Simulation summary

gas-phase reaction SbH2I → SbH2 + I | ωB97M-V//PBE0-D3(BJ) | bond dissociation enthalpy at 298 K 194.7 kJ/mol | Gibbs energy of reaction at 298 K and 1 bar 160 kJ/mol | Gibbs energy of reaction at 500 K and 1 bar 136 kJ/mol | Gibbs energy of reaction at 700 K and 1 bar 113 kJ/mol
gas-phase reaction IrI3 → IrI2 + I | ωB97M(2)//PBE0-D3(BJ) (remark: not checked against measurements; a ground state's spin is unsure; spin-orbit coupling is treated only roughly) | bond dissociation enthalpy at 298 K 178.1 kJ/mol
gas-phase reaction CoCl2(AsH3) → CoCl2 + AsH3 | ωB97M-V//PBE0-D3(BJ) (remark: this method missed its lab check) | bond dissociation enthalpy at 298 K 42.5 kJ/mol | Gibbs energy of reaction at 298 K and 1 bar 10 kJ/mol | Gibbs energy of reaction at 500 K and 1 bar -14 kJ/mol | Gibbs energy of reaction at 700 K and 1 bar -37 kJ/mol
gas-phase reaction CF2 → CF + F | r²SCAN-D4//PBE0-D3(BJ) | bond dissociation enthalpy at 298 K 513.2 kJ/mol
gas-phase reaction SnMe3(OEt) → SnMe2(OEt) + Me | ωB97M-V//PBE0-D3(BJ) | bond dissociation enthalpy at 298 K 288.8 kJ/mol | Gibbs energy of reaction at 298 K and 1 bar 242 kJ/mol | Gibbs energy of reaction at 500 K and 1 bar 209 kJ/mol | Gibbs energy of reaction at 700 K and 1 bar 175 kJ/mol
gas-phase reaction Re(CF3)(CO)5 → Re(CF3)(CO)4 + CO | r²SCAN-D4//PBE0-D3(BJ) (remark: not checked against measurements) | bond dissociation enthalpy at 298 K 176.2 kJ/mol
gas-phase reaction Hf(OMe)3(SMe) → Hf(OMe)3 + SMe | ωB97M(2)//PBE0-D3(BJ) (remark: not checked against measurements) | bond dissociation enthalpy at 298 K 368.7 kJ/mol
the gas-phase reaction ZnMe(SH) → ZnMe + SH | r²SCAN-D4//PBE0-D3(BJ) (remark: not checked against measurements) | bond dissociation enthalpy at 298 K 356.0 kJ/mol
gas-phase reaction Ga(guan)3 → Ga(guan)2 + guan, guan: N,N'-diisopropyl-2-dimethylamidoguanidinato | PBE0-D3(BJ) (remark: not checked against measurements) | bond dissociation enthalpy at 298 K 313.1 kJ/mol | reaction entropy at 298 K and 1 bar 259 J/(mol K)
gas-phase reaction MnCp(CO)2(NMe3) → MnCp(CO)(NMe3) + CO | r²SCAN-D4//PBE0-D3(BJ) (remark: this method missed its lab check; a ground state's spin is unsure) | bond dissociation enthalpy at 298 K 200.9 kJ/mol
the gas-phase reaction InMe(NH2)2 → InMe(NH2) + NH2 | ωB97M-V//PBE0-D3(BJ) (remark: not checked against measurements) | bond dissociation enthalpy at 298 K 312.5 kJ/mol | Gibbs energy of reaction at 298 K and 1 bar 263 kJ/mol | Gibbs energy of reaction at 500 K and 1 bar 229 kJ/mol | Gibbs energy of reaction at 700 K and 1 bar 196 kJ/mol
gas-phase reaction SnCl3(OMe) → SnCl2(OMe) + Cl | PBE0-D3(BJ) | bond dissociation enthalpy at 298 K 343.6 kJ/mol | reaction entropy at 298 K and 1 bar 143 J/(mol K)